formula & symmetry & system & theory & remark & result \\
\hline
IrSiP & Pmn21 & +1.5% biaxial strain in the (010) plane, other dimensions held & HSEsol & - & calculated direct gap E$_g$,dir 1.213 eV \\
Ge1 Hf2 & I4/mcm & +3% uniaxial strain along [110] & HSE06 & - & near-Fermi-level density of states (DOS, window half-width ≈ 0.2 eV) 0.327 states/eV per atom; uniaxial stress (+ tensile, − compressive) 6.213 GPa \\
Al2 Ga2 N3 P1 & R3m & +1% biaxial strain in the (0001) plane, other dimensions held & r2SCAN & - & near-Fermi-level density of states (DOS, window half-width ≈ 0.2 eV) 0.065 states/eV per atom; total energy per atom referenced to zero strain 2.587 meV/atom; mean biaxial stress (tension positive) 3.311 GPa \\
Mg1 Te1 & Fm$\bar{3}$m & -0.5% uniaxial strain along [001] & r2SCAN & - & threshold energy for strong absorption (10 per micrometer) 3.012 eV; reflectance at 589 nm 26.10 %; index of refraction at 589 nm 3.089; extinction coefficient κ (λ = 589 nm) 0.000; index of refraction at 193 nm 1.710; extinction coefficient κ (λ = 193 nm) 2.780 \\
CaZn7O8 & P3m1 & - & rigid-ion Morse (force field) & without LO-TO splitting & highest Γ-point phonon frequency 686 cm⁻¹ \\
Al6 Cu1 Ir1 Pt1 & P4mm & - & r2SCAN & - & near-Fermi-level density of states (DOS, window half-width ≈ 0.2 eV) 0.393 states/eV per atom \\
Cr1 Mo1 P2 & P$\bar{6}$m2 & P-6m2 order with 19% unlike pairs & OFR2 & doubtful: it includes the strain energy of another functional's geometry & configurational energy relative to the ordered P$\bar{6}$m2 structure containing 12% unlike pairs -0.783 meV/atom \\
Mg7 S2 Se2 Te3 & R3m & - & PET-OMat-S+D3(BJ) (machine-learned potential) & - & C$_{44}$ 10.49 GPa; Poisson's ratio (Voigt–Reuss–Hill average) 0.357; v$_L$ (polycrystal) 4.344 km/s; S-wave velocity of the polycrystalline material 2.047 km/s; θ$_D$^el 227.0 K \\
Mo1 Te8 W3 & Imm2 & -1% biaxial strain in the (010) plane & r2SCAN+rVV10 & - & lattice constant a 3.511 Å; b-axis lattice constant 28.60 Å; unit-cell edge length c 6.081 Å; density 9.074 g/cm3; avg. NN distance r$_{NN}$ 2.719 Å; shortest center-to-vertex distance in the W coordination polyhedron 2.718 Å \\
Co2 Pt1 & C2/m & spins parallel & LDA & - & volume 11.9 Å3/atom \\
Ba3 C3 N3 Rh1 & P6$_3$/m & - & HSE06 & - & calculated energy gap 0.99 eV \\
As2 S1 Se2 & R$\bar{3}$m & +2.4% uniaxial strain along [11-20], other dimensions held & HSE06+D3 & - & m$_e$* 0.15 m0 \\
W3Pt2Ni & P4/mmm & - & r2SCAN & - & calculated energy gap 0.00 eV \\
Cu2 Lu3 Mg1 Rh3 & Amm2 & +1.6% biaxial strain in the (001) plane & PBEsol & - & near-Fermi-level density of states (DOS, window half-width ≈ 0.2 eV) 0.430 states/eV per atom; total energy per atom referenced to zero strain 4.036 meV/atom; mean biaxial stress (tension positive) 2.357 GPa \\
Ir2 Sc1 Ti1 & P4/mmm & - & HSE06 & - & calculated energy gap 0.00 eV \\
Sr2CaIrS6 & P21/c & - & r2SCAN & - & volume 22.7 Å3/atom \\
La2 Pd5 Pt1 Si1 & Cm & - & PBEsol & - & volume 18.1 Å3/atom \\
Ge1 Hf1 Ir1 Mn1 & F$\bar{4}$3m & - & MS2 & - & ΔH$_f$ -0.54 eV/atom \\
As2 Fe1 Zr2 & P6$_3$/mmc & - & r2SCAN & - & volume 17.3 Å3/atom \\
Al2 Fe3 Si1 & P$\bar{3}$m1 & +2% biaxial strain in the (0001) plane & r2SCAN+SOC & doubtful & calculated energy gap 0.00 eV \\
Ge3 Si10 Sn1 & R3m & -2% biaxial strain in the (0001) plane & PBEsol & - & volume 20.8 Å3/atom \\
Ca1 O1 Sn1 Sr2 & P4/mmm & - & MACE-MPA-0+D3(BJ) (machine-learned potential) & - & C$_{44}$ 52.82 GPa; Poisson's ratio (Voigt–Reuss–Hill average) 0.195; v$_L$ (polycrystal) 4.892 km/s; S-wave velocity of the polycrystalline material 3.013 km/s; θ$_D$^el 338.3 K \\
Mg3TiRh4 & P4/mmm & +3.6% uniaxial strain along [001], other dimensions held & r2SCAN & - & avg. NN distance r$_{NN}$ 2.680 Å; shortest center-to-vertex distance in the Mg coordination polyhedron 2.661 Å; longest Mg bond length in the first coordination shell 2.738 Å \\
Ag1 As2 La2 O1 & C2/m & +1.6% uniaxial strain along [001], other dimensions held & HSE06 & - & avg. NN distance r$_{NN}$ 2.494 Å; shortest center-to-vertex distance in the La coordination polyhedron 2.377 Å; longest La bond length in the first coordination shell 2.497 Å \\